First-principles data

We ran r2SCAN+rVV10 on a free-standing (001) film of 6 cation layers cut from antipolar orthorhombic (Pbca) Hf0.5Zr0.5O2 (indexed on a 10.0 × 5.2 × 5.1 Å cell, Hf and Zr in alternate planes, with 2 × (O replaced by NH) on each face per 53 Å² cell) (remark: not checked against measurements) and found that its surface stress along the cell's 5.24 Å edge (positive if tensile) is -0.50 N/m, its surface stress perpendicular to the cell's 5.24 Å edge (positive if tensile) is -0.28 N/m and its magnitude of the shear surface stress along the cell's 5.24 Å edge is 0.01 N/m.